Compound & Symmetry & System & Method & Remark & Conduction-band effective mass [m₀] \\
\hline
Pb$_2$SSe & Cm, No. 8 & - & r²SCAN & doubtful & 0.21 \\
LiNa$_3$C$_2$O$_6$ & Cm, No. 8 & - & PBE & - & 0.66 \\
SnZnCdGeO$_6$ & R3, No. 146 & - & PBE & - & 0.21 \\
NaLiNb2Br12 & Pc & sheet, 1 layer & PBE+D3(BJ) & doubtful & 1.69 \\
Al$_2$GaIn$_2$Sb$_5$ & Cm, No. 8 & - & r²SCAN & - & 0.04 \\
Zr$_2$Br$_7$Cl & P1, No. 1 & - & PBE+D3(BJ) & doubtful & 3.05 \\
MoSeTe & Cm, No. 8 & nanosheet, number of layers: 1 & LDA & - & 0.59 \\
ZnSnSe$_2$ & R3m, No. 160 & - & PBE+D3(BJ) & doubtful & 0.16 \\
AsBrSn$_{2}$ & Pmn2$_{1}$, #31 & - & rev-vdW-DF2 & doubtful: the gap is so narrow that the bands may be inverted & 0.20 \\
Cr2Cl3Br3 & - & sheet & PBE & doubtful & 8.71 \\
Nb$_2$Ta$_2$Sr$_2$Ba$_3$O$_{15}$ & P3m1, No. 156 & - & PBEsol & - & 0.78 \\
GaAl$_7$Te$_4$Se$_4$ & R3m, No. 160 & - & LDA & - & 0.25 \\